Simulation summary

amorphous SiO2 with 4.1 OH per nm², reaction O-H* + Hf(NMe2)4 → O-Hf(NMe2)3* + HNMe2 (Hf(NMe2)4 = tetrakis(dimethylamido)hafnium) at a full inhibitor layer of butanoic acid (bound by nPrCOOH + OH* → C4H7O2* + H2O; 3.4 per nm²), less one molecule per cell,, 1.45 nm² cell
functional: optB88-vdW//r2SCAN+rVV10
remark: not checked against measurements; from a constrained structure, not a true saddle; one patch of a glass that a learned potential made; the slab has a lower form; the true top may be higher
ETS − E(separated reactants): -1.16 eV
activation energy from the adsorbed state: 0.12 eV